First-principles data

(100)-oriented orthorhombic InBAlAs3 surface (Imm2), 9.6 Å thick film
functional: PBEsol
mean distance to the nearest neighbour: 2.307 Å
distance between the film's outermost nuclei: 8.648 Å
shortest distance between two atoms: 2.034 Å

LiAg2Ga (Fm-3m), (110) surface, 8.8 Å film
functional: PBEsol
mean distance to the nearest neighbour: 2.676 Å
distance between the film's outermost nuclei: 7.160 Å
shortest distance between two atoms: 2.644 Å

(10-10)-oriented trigonal TiMoN2 surface (P-3m1), 4.9 Å thick film
functional: PBEsol
mean distance to the nearest neighbour: 2.033 Å
distance between the film's outermost nuclei: 3.650 Å
shortest distance between two atoms: 1.956 Å

(001)-oriented rock-salt lead(II) sulfide surface (Fm-3m), 14.6 Å thick film
functional: LDA
mean distance to the nearest neighbour: 2.797 Å
distance between the film's outermost nuclei: 11.49 Å
shortest distance between two atoms: 2.763 Å

(11-20)-oriented rhombohedral Co2PdNi surface (R-3m), 6.4 Å thick film
functional: PBEsol
mean distance to the nearest neighbour: 2.384 Å
distance between the film's outermost nuclei: 5.554 Å
shortest distance between two atoms: 2.289 Å

(100)-oriented tetragonal Na5ClBr4 surface (I4/mmm), 8.4 Å thick film
functional: PBE
mean distance to the nearest neighbour: 2.861 Å
distance between the film's outermost nuclei: 6.591 Å
shortest distance between two atoms: 2.745 Å

(0001)-oriented hexagonal WSn2 surface (P6222), 7.5 Å thick film
functional: r2SCAN
mean distance to the nearest neighbour: 2.800 Å
distance between the film's outermost nuclei: 5.281 Å
shortest distance between two atoms: 2.686 Å

(010)-oriented orthorhombic Ta5NbC3N3 surface (Amm2), 13.6 Å thick film
functional: r2SCAN
mean distance to the nearest neighbour: 2.069 Å
distance between the film's outermost nuclei: 12.69 Å
shortest distance between two atoms: 1.951 Å

Ba2N (R-3m), (11-20) surface, 9.8 Å film
functional: r2SCAN
mean distance to the nearest neighbour: 2.534 Å
distance between the film's outermost nuclei: 8.324 Å
shortest distance between two atoms: 2.456 Å

monoclinic indium monosulfide (C2/m), nanosheet, 2-layer stack
functional: PBE+D3(BJ)
mean distance to the nearest neighbour: 2.552 Å
height between the outermost atoms: 7.391 Å
mean spacing of the layers: 4.349 Å

VCrBr3Cl3, sheet
functional: PBEsol
mean distance to the nearest neighbour: 2.386 Å
height between the outermost atoms: 3.000 Å
lattice constant a: 6.133 Å
lattice constant b: 6.173 Å
mean distance from Cl to its 2 nearest neighbours: 2.337 Å
mean distance from Br to its 2 nearest neighbours: 2.496 Å

(100)-oriented orthorhombic Ni2GeNb surface (Pmmn), 8.0 Å thick film
functional: PBE
mean distance to the nearest neighbour: 2.456 Å
distance between the film's outermost nuclei: 6.383 Å
shortest distance between two atoms: 2.404 Å

(001)-oriented B1 scandium monosulfide surface, 15.4 Å thick film
functional: PBEsol
mean distance to the nearest neighbour: 2.510 Å
distance between the film's outermost nuclei: 13.19 Å
shortest distance between two atoms: 2.414 Å

(010)-oriented orthorhombic Mo3WSi8 surface (Immm), 3.9 Å thick film
functional: PBE
mean distance to the nearest neighbour: 2.504 Å
distance between the film's outermost nuclei: 2.475 Å
shortest distance between two atoms: 2.447 Å

ZrSn2Se5S, nanosheet
functional: r2SCAN
mean distance to the nearest neighbour: 2.659 Å
height between the outermost atoms: 3.245 Å
lattice constant a: 3.798 Å
lattice constant b: 19.93 Å
mean distance from S to its 3 nearest neighbours: 2.597 Å
mean distance from Se to its 3 nearest neighbours: 2.716 Å

(010)-oriented orthorhombic TaTi2C3 surface (Immm), 6.6 Å thick film
functional: PBE
mean distance to the nearest neighbour: 2.139 Å
distance between the film's outermost nuclei: 4.484 Å
shortest distance between two atoms: 2.070 Å